Simulation summary

## HfTe (space group R-3m)
r²SCAN+rVV10 results
total magnetic moment per atom: 0.00 Bohr magnetons per atom